Relaxed structures from a DFT study of Ir on Ge's site in GeO2 (P42/mnm)

They can include metastable forms, forms that only their symmetry keeps from distorting, and reference structures, such as a clean host or a free molecule. Many lattices were held, and may come from another functional. Learned potentials proposed many of the starting structures, and made any amorphous part.

A supercell with the defect (47 Ge, 1 Ir and 96 O atoms, net moment 1 μB), relaxed in HSE06:
144
Lattice="0 8.8233 8.6103 8.8233 0 -8.6103 0 8.8233 -8.6103" pbc="T T T"
Ge 8.819 8.819 -14.36
O 7.471 7.471 -14.349
O 7.968 5.267 -12.915
Ge 6.617 6.617 -12.915
O 5.267 7.968 -12.915
O 7.984 9.686 -12.915
Ge 6.621 11.029 -12.915
Ge 8.822 4.413 -11.483
O 7.471 7.471 -11.482
Ge 4.413 8.822 -11.483
Ge 8.82 8.82 -11.47
O 5.768 10.174 -11.483
O 7.474 11.883 -11.478
Ge 8.809 13.248 -11.464
O 3.56 9.675 -10.055
O 5.269 12.383 -10.051
O 7.968 5.267 -10.048
Ge 6.618 6.618 -10.044
O 5.267 7.968 -10.048
O 7.956 9.667 -10.033
Ge 6.619 11.027 -10.044
O 7.963 14.095 -10.038
O 7.473 3.058 -8.612
Ge 4.415 4.415 -8.603
O 5.765 5.765 -8.609
O 3.058 7.473 -8.612
O 7.47 7.47 -8.608
Ge 4.412 8.823 -8.618
Ge 8.819 8.819 -8.603
O 5.761 10.177 -8.611
O 7.473 11.882 -8.609
O 7.957 0.844 -7.187
Ge 6.619 2.203 -7.177
O 5.269 3.559 -7.17
O 3.56 5.269 -7.17
O 7.963 5.272 -7.183
Ge 2.203 6.619 -7.176
Ge 6.617 6.617 -7.176
O 0.844 7.956 -7.187
O 5.272 7.963 -7.183
O 3.566 9.669 -7.188
O 7.965 9.675 -7.17
Ge 2.206 11.03 -7.224
Ge 6.616 11.032 -7.177
O 5.279 12.391 -7.187
O 7.968 14.09 -7.172
Ge 6.617 15.441 -7.177
Ge 8.81 4.426 -5.757
Ge 4.426 8.81 -5.757
O 1.332 10.155 -5.837
O 3.081 11.904 -5.839
Ge 4.415 13.238 -5.75
O 5.768 1.351 -5.738
O 3.061 3.061 -5.732
O 7.474 3.06 -5.742
Ge 4.414 4.415 -5.738
O 1.351 5.769 -5.738
O 5.764 5.764 -5.74
O 3.06 7.475 -5.742
O 7.47 7.471 -5.74
Ge 8.82 8.82 -5.738
O 5.761 10.175 -5.742
O 7.467 11.884 -5.738
Ge 8.822 13.236 -5.737
O 5.764 14.587 -5.739
O 3.559 0.852 -4.305
Ge 2.206 2.206 -4.305
O 0.852 3.559 -4.305
O 5.269 3.56 -4.305
O 3.56 5.269 -4.305
O 7.966 5.269 -4.305
Ge 2.205 6.622 -4.305
Ge 6.617 6.618 -4.305
O 0.862 7.985 -4.305
O 5.268 7.966 -4.305
O 3.579 9.656 -4.305
O 7.965 9.675 -4.305
Ir 2.206 11.029 -4.305
Ge 6.614 11.03 -4.305
O 0.833 12.402 -4.305
O 5.25 12.372 -4.305
O 3.549 14.074 -4.305
Ge 2.207 15.437 -4.305
O 3.061 3.061 -2.878
Ge 4.415 4.415 -2.872
O 1.351 5.768 -2.872
O 5.765 5.765 -2.87
O 3.06 7.474 -2.868
O 7.471 7.471 -2.87
Ge 4.425 8.809 -2.853
Ge 8.821 8.82 -2.872
O 5.761 10.175 -2.868
O 7.467 11.884 -2.872
Ge 4.416 13.239 -2.86
O 1.352 14.584 -2.868
O 5.764 14.587 -2.871
O 3.061 16.29 -2.872
O 1.331 10.155 -2.771
O 3.079 11.903 -2.773
Ge 2.206 2.206 -1.454
O 0.852 3.56 -1.445
O 3.56 5.27 -1.44
Ge 2.203 6.619 -1.433
Ge 6.618 6.618 -1.434
O 0.843 7.956 -1.423
O 5.272 7.963 -1.428
O 3.566 9.669 -1.422
O 7.966 9.675 -1.44
Ge 2.205 11.028 -1.386
Ge 6.616 11.032 -1.434
O 0.846 12.39 -1.422
O 5.278 12.391 -1.424
O 3.568 14.102 -1.423
Ge 2.208 15.439 -1.434
O 0.852 16.789 -1.44
O 1.35 1.35 -0.029
O 3.062 3.062 -0.03
Ge 0 4.412 -0.007
Ge 4.416 4.416 -0.007
O 1.353 5.762 -0.001
O 5.766 5.765 -0.002
O 3.058 7.473 0.001
O 7.47 7.47 -0.002
Ge 4.412 8.823 0.007
Ge 8.82 8.819 -0.007
O 1.35 10.173 0.03
O 5.762 10.177 0.001
O 3.061 11.885 0.03
Ge 0 13.235 0.007
O 1.353 14.585 0.001
O 0.845 3.566 1.422
O 3.568 5.279 1.423
Ge 2.208 6.616 1.433
O 0.852 7.965 1.44
O 5.267 7.968 1.438
O 3.56 9.675 1.445
O 0.852 12.383 1.445
Ge 2.206 11.029 1.455
O 1.352 5.76 2.868
O 3.061 7.466 2.872
Ge 4.413 8.822 2.873
O 1.351 10.174 2.878
O 0.852 7.965 4.305
O 1.351 10.174 5.732
